Calculated properties

We ran r²SCAN on MnSi2 [P6422] (remark: without LO-TO splitting) and found that its highest zone-center phonon is 477 cm-1.
We ran PET-OMat-S+D3(BJ) (machine-learned potential) on SrCd5Se6 [C2/m] and found that its volume is 23.9 Å³/atom.
When K<sub>4</sub>PdPtS<sub>4</sub> [Cm] is calculated with N12, the electron effective mass is 0.97 m_e.
When Al<sub>3</sub>GaPSb<sub>3</sub> [Amm2] is calculated with PBEsol, the transverse speed of sound in a polycrystal is 2.706 km/s and the elastic Debye temperature is 299.8 K.
When Ca<sub>2</sub>CdO<sub>3</sub> [Immm] is calculated with LDA, the electron effective mass is 0.49 m_e.
When In2PAs [P21/m] is calculated with GFN1-xTB (tight binding), the volume is 28.0 Å³/atom.
We ran PBEsol on In<sub>2</sub>Al<sub>3</sub>Sb<sub>5</sub> [R3m] (remark: without LO-TO splitting) and found that its highest zone-center phonon is 318 cm-1.
We ran MACE-MPA-0+D3(BJ) (machine-learned potential) on BaSrZn<sub>4</sub>O<sub>6</sub> [C2/m] and found that its bulk modulus is 122 GPa.
When CuAlSe<sub>2</sub> (copper aluminium diselenide) [P4<sub>2</sub>/m] (biaxially strained by +2.25% in the (001) plane) is calculated with SOGGA, the calculated band gap is 2.09 eV. In experiments on unstrained CuAlSe2 (chalcopyrite, I-42d), the band gap is 2.67 eV (298 K).
When V2MoSi [P42/mmc] is calculated with r²SCAN, the formation energy is -0.49 eV/atom.
When Ge3Si6C [Cm] is calculated with r²SCAN, the shortest distance from C to its first shell of neighbours is 2.014 Å and the longest distance from C to its first shell of neighbours is 2.169 Å.
When Al<sub>7</sub>P<sub>3</sub>AsSb<sub>3</sub> [R3m] is calculated with PET-MAD-S 1.6+D3(BJ) (machine-learned potential), the bulk modulus is 66 GPa.
We ran r2SCAN+D3(BJ) on Ag<sub>2</sub>CdSnS<sub>2</sub>Se<sub>2</sub> [C2] and found that its electron effective mass is 0.09 m_e.
When ZnSnF<sub>6</sub> (zinc hexafluorostannate) [R-3] (biaxially strained by +1.5% in the (0001) plane) is calculated with PBEsol, the energy relative to the unstrained cell is 0.441 meV/atom and the mean in-plane stress, positive in tension is 0.346 GPa.
When H<sub>3</sub>SBr [R3m] (uniaxial [1-100] strain of +1.5%) is calculated with optB88-vdW, the volume is 15.3 Å³/atom.
We ran r²SCAN on BaZn<sub>2</sub>AlSn [I4mm] and found that its formation energy is -0.37 eV/atom.
When β1-Cu3Al [Fm-3m] (+0.75% uniaxial strain along [111]) is calculated with EAM (force field), the energy relative to the unstrained cell is 0.440 meV/atom and the uniaxial stress, positive in tension is 1.554 GPa.
We ran PET-OMat-S (machine-learned potential) on NbV<sub>2</sub>Al [I4/mmm] and found that its shear modulus (Hill average) is 46.31 GPa, its Young's modulus (Hill average) is 125.9 GPa, its highest zone-centre vibration of the computed cell is 340.3 cm⁻¹, its energy of mixing from V3Al and Nb3Al in the P4/mmm structure is 54.93 meV/atom, its Poisson's ratio (Hill average) is 0.359 and its longitudinal speed of sound in a polycrystal is 5.919 km/s.
We ran PBEsol on Mg<sub>3</sub>Zn<sub>2</sub>Se<sub>5</sub> [I-4m2] (uniaxial [110] strain of +1%) and found that its static dielectric constant is 8.4.
We ran SCAN on theta-manganese mononitride [I4/mmm] and found that its magnetic moment is 0.00 μB/atom.
We ran PBEsol on Mo3W5 [Cmmm] and found that its electron-phonon coupling constant λ is 0.324 and its electrons' mean free path at 300 K is 14.93 nm.
We ran PBEsol on Ru<sub>5</sub>Al [P-6m2] and found that its volume is 13.4 Å³/atom.
We ran rev-vdW-DF2 on half-Heusler ScRhTe (biaxially strained by +0.75% in the (001) plane) and found that its lowest optical phonon at the zone centre (negative if imaginary) is 167.2 cm⁻¹.
We ran r²SCAN on Sn2Pb3Se2Te3 [R3m] and found that its volume is 31.6 Å³/atom.